## IrNi₆Cu₅ (space group Immm)
GGA-PBEsol results
volume: 11 Å3/atom

## Au₆Ag₂Ge (space group Cmmm)
PET-OMat-S (machine-learned potential) results
volume: 18 Å3/atom

## In₆TeSeF₁₄ (space group Cm)
rev-vdW-DF2 results
volume: 22 Å3/atom

## Ga2PAs (space group Pca21)
HSE results
volume: 20 Å3/atom